formula, space group, functional, E_form [eV atom⁻¹]
PbSnF8, P4/mmm, r²SCAN+rVV10, -2.36
Ni2Pa3B2N3, I4/mmm, r²SCAN, -1.25